* anatase-type zirconium dioxide: r²SCAN crystallographic density Dx 4.75 g/cc, cohesive energy 7.48 eV per atom; vs measured: ZrO2 (phase not stated): cohesive energy 7.573 eV per atom (heats of formation); ZrO2 (α, P21/c): density 5.68 g/cm³
* Tl₂PbMo₂O₈ in #166: r²SCAN+rVV10 magnetic moment per atom 0.00 μB per atom
* Li3Cu in P63/mmc: r²SCAN crystallographic density Dx 2.29 g/cc, E_compound − E_competing phases 83 meV/atom, cohesive energy 2.09 eV per atom, electronic density of states at the Fermi level N(EF) 0.35 per eV per atom
* CsPd4Bi5 in P-6m2, wavelength: 633, thickness: 10: r²SCAN+rVV10, for the best-conducting or the mean polarisation (remark: above a zero of ε1 at 0.47 eV that is too damped to count) lowest plasmon energy (best-conducting or mean polarization) 12.06 eV
* Li3CuS2 in Ibam: HSE computed Eg 3.11 eV
* Ca₂Cd₂P₂Te in #166: r²SCAN+rVV10 computed Kane energy parameter of the lowest vertical band-to-band transition 0.00 eV, computed optical absorption edge minus bandgap 0.22 eV
* MgGa₂I₄ in #12: r²SCAN+rVV10 (remark: without LO-TO splitting) maximum zone-center phonon frequency (no LO-TO splitting) 220 1/cm
* Li3AgS2 in Ibam: HSE magnetic moment per atom 0.00 μB per atom
* YZnSn in #194: r²SCAN magnetic moment per atom 0.00 μB per atom
* MnBe₃ in #194: r²SCAN magnetic moment per atom 0.62 μB per atom
* Ac₃O₄Br in #8: r²SCAN magnetic moment per atom 0.00 μB per atom
* RbKSe in #62: r²SCAN+rVV10 formation enthalpy -1.30 eV per atom